First-principles data

Crystal; Symmetry; Case; Method; Remark; Ionization potential [eV]
cubic AsAuBi; P2₁3, no. 198; (001) surface, film thickness 6.6 Å; r2SCAN+rVV10; -; 4.75
ordered Hf₀.₂₅Zr₀.₇₅S₂; -; substitutional Te on the S site (Te_S) (next to 3 Zr) in a sheet, sublattice concentration 1/24; r²SCAN; -; 6.54
trigonal K₆O₂Se; P3̄1m, no. 162; (112̄0) surface, film thickness 6.9 Å; LDA; -; 1.87
tetragonal ordered CdS₀.₅Se₀.₅; I4̄2d, no. 122; (110) surface, film thickness 8.4 Å; HISS; -; 6.76
tetragonal BaMgO₂; P4/nmm, no. 129; (100) surface, film thickness 11.8 Å; PBEsol+D3; -; 4.10
monoclinic Pt₂Se₁₀Sn₂Ti; C2/m, no. 12; 2D sheet, 1 layer thick; rVV10; -; 5.67
ClLiO₂; -; substitutional S on the Cl site (S_Cl) in a sheet, sublattice concentration 1/8; HSEsol; doubtful; 5.19
tetragonal CrCuO₃SSr₂; P4/nmm, no. 129; (100) surface, film thickness 3.9 Å; PBEsol; -; 1.79